First-principles data

With DFT (LDA), we obtain for V3Cu [Cmmm] a polycrystalline shear wave velocity of 2.851 km s⁻¹ and a Debye temperature Θ_D from the average sound velocity of 415.7 K.

With DFT (PBEsol), we obtain for BaSr4O5 [C2/m] a polycrystalline shear wave velocity of 3.164 km s⁻¹ and a Debye temperature Θ_D from the average sound velocity of 401.6 K.

With DFT (LDA), we obtain for Ga4PAsSb2 [No. 25] a polycrystalline shear wave velocity of 2.736 km s⁻¹ and a Debye temperature Θ_D from the average sound velocity of 312.5 K.

Calculations on Cd4Hg2Se2Te3S [No. 5] with SevenNet-0+D3(BJ) (machine-learned potential) yield a polycrystalline shear wave velocity of 1.142 km s⁻¹ and a Debye temperature Θ_D from the average sound velocity of 122.5 K.

Calculations on MgCuAgSiSe4 [No. 82] with PET-OMat-S (machine-learned potential) yield a polycrystalline shear wave velocity of 2.040 km s⁻¹ and a Debye temperature Θ_D from the average sound velocity of 236.2 K.

Calculations on Cd2MgHg2ZnS6 [No. 8] with SevenNet-0 (machine-learned potential) yield a polycrystalline shear wave velocity of 1.806 km s⁻¹ and a Debye temperature Θ_D from the average sound velocity of 207.2 K.

With SevenNet-l3i5 (machine-learned potential), we obtain for Ti4CoCuAl4 [No. 38] a polycrystalline shear wave velocity of 2.876 km s⁻¹ and a Debye temperature Θ_D from the average sound velocity of 392.9 K.

Calculations on TiAl3Co4 [Im-3m] with PET-OMat-S (machine-learned potential) yield a polycrystalline shear wave velocity of 3.333 km s⁻¹ and a Debye temperature Θ_D from the average sound velocity of 485.4 K.